Calculated properties

orthorhombic Al2Ga3InN6 (C222)
functional: r2SCAN+D3(BJ)-ATM
hole mass (harmonic mean over directions): 0.475 m_e

tetragonal Al4CN2Se (I-42m)
functional: PBEsol
lowest optical phonon at the zone centre (negative if imaginary): 188.1 cm⁻¹

CaCrRh2 (P4/mmm), at 12 GPa
functional: PBEsol+DMFT
computed band gap: 0.00 eV

Cu4In2Al2S6TeSe (P1), at 2 GPa
functional: MACE-MPA-0 (machine-learned potential)
volume: 21.1 Å³ per atom

tetragonal CHN (I4mm), at 2 GPa
functional: rVV10
volume: 10.7 Å³ per atom

tetragonal ZnCd6MgS8 (P-42m), at 4 GPa
functional: HSE06
computed band gap: 2.70 eV

TiP-type HfAs (P63/mmc), +3% biaxial strain in the (0001) plane
functional: r2SCAN
volume: 20.3 Å³ per atom

monoclinic Pt4S3Se3Te2 (Cm), +5.4% shear strain between [100] and [010]
functional: MS1
density of states within about 0.4 eV of the Fermi level: 0.289 states/eV per atom

monoclinic CdNa2Cl4 (C2/m)
functional: PBEsol
computed smallest direct gap: 3.634 eV

tetragonal Ir2FeHf3 (P4/mmm), -1.2% biaxial strain in the (001) plane
functional: PBEsol+DMFT
largest lasting moment of a d shell in the paramagnet: 0.882 μB
largest instantaneous moment of a d shell: 1.835 μB
mass enhancement of the quasiparticles: 1.674

Cs2KVBr6 (Fm-3m)
functional: r2SCAN
remark: doubtful: the average over energy may be far from the value at the Fermi level itself, and can even change the other way
density of states within about 0.2 eV of the Fermi level: 0.782 states/eV per atom

tetragonal Ga2TlAg3S6 (I-4), on the lattice of Ag3TlGa2Se6
functional: PBEsol
elastic constant C44: 27.62 GPa
Poisson's ratio (Hill average): 0.221
longitudinal speed of sound in a polycrystal: 3.496 km/s
transverse speed of sound in a polycrystal: 2.092 km/s
elastic Debye temperature: 233.8 K